First-principles data

When wurtzite AlN alloyed with Mg and Ta at 25% and 12.5% of the cation sites, respectively ((0001) film biaxially strained by -1%, one Al30Mg12Ta6N48 SQS, P reversal in 48 f.u., lowest path found, path unconstrained) is calculated with DFT (PBEsol) (remark: not checked against measurements), the polarization reversal barrier is 61.7 meV per formula unit.

We ran r2SCAN meta-GGA on Ca-substituted polar orthorhombic HfO2 with Ca on 3.12% of cation sites and 1.56% of the O sites vacant to compensate it (biaxially strained (+3%) (111) film, single Hf31CaO63 SQS, coherent polarization reversal by exchange of the polar and nonpolar spacer layers) (remark: not checked against measurements; another path to the same state is lower) and found that its polarization reversal barrier is 29.3 meV per formula unit.

We ran r2SCAN+rVV10 on wurtzite GaN alloyed with Zn and Si at 8.33% and 8.33% of the cation sites, respectively (0 GPa, one Ga40Zn4Si4N48 quasirandom supercell, lowest of the unconstrained ferroelectric switching paths found, 48 formula units) (remark: not checked against measurements) and found that its polarization reversal barrier is 108.4 meV per formula unit.

We ran HSE06 on r2SCAN+rVV10 geometries on ferroelectric Pca21-phase ZrO2 with uncompensated V_O (1.56% of O sites) (σ = 0, Zr32O63 cell, lowest unconstrained +P → −P path found for 32 f.u.) (remark: not checked against measurements; a path that begins at a vacancy wasn't tried) and found that its polarization reversal barrier is 39.1 meV per formula unit.

When polar orthorhombic (Pca21) ZrO2 with Ca on 3.12% of the cation sites and compensating vacancies on 1.56% of the O sites ((111) film at -2% biaxial strain, one quasi-random Zr31CaO63 cell, uniform polarization reversal with oxygen crossing the cation planes, through Pbcm) is calculated with DFT-LDA (remark: not checked against measurements), the polarization reversal barrier is 119.8 meV per formula unit, the energy offset of the reversed-polarization state from the starting state, without dopant migration is 0.2 meV per formula unit and the spontaneous polarization P_s (half the switched charge along c) is 64.2 μC/cm².

We ran r2SCAN meta-GGA on polar orthorhombic (Pca21) HfO2 with Bi on 6.25% of the cation sites and compensating vacancies on 1.56% of the O sites (stress-free, one quasi-random Hf30Bi2O63 cell, uniform polarization reversal with oxygen crossing the cation planes, through Pbcm) (remark: not checked against measurements) and found that its polarization reversal barrier is 171.0 meV per formula unit, its energy offset of the reversed-polarization state from the starting state, without dopant migration is 2.1 meV per formula unit and its spontaneous polarization P_s (half the switched charge along c) is 69.0 μC/cm².

When wurtzite AlN alloyed with Mg and Si at 12.5% and 12.5% of the cation sites, respectively (no applied stress, one quasirandom Al36Mg6Si6N48 supercell, single-domain homogeneous reversal by way of the h-BN-type structure) is calculated with DFT-LDA (remark: not checked against measurements), the polarization reversal barrier is 188.8 meV per formula unit, the energy offset of the reversed-polarization state from the starting state, without dopant migration is -1.1 meV per formula unit and the spontaneous polarization P_s (half the switched charge along c) is 135.7 μC/cm².

When polar orthorhombic (Pca21) HfO2 with Sr on 3.12% of the cation sites and compensating vacancies on 1.56% of the O sites ((111) film at -2% biaxial strain, one quasi-random Hf31SrO63 cell, uniform polarization reversal through the tetragonal structure) is calculated with r2SCAN+rVV10 (remark: not checked against measurements; the tetragonal structure is distorted), the polarization reversal barrier is 62.7 meV per formula unit, the energy offset of the reversed-polarization state from the starting state, without dopant migration is 42.6 meV per formula unit, the spontaneous polarization P_s (half the switched charge along c) is 53.1 μC/cm² and the spontaneous polarization along the film normal is 31.6 μC/cm².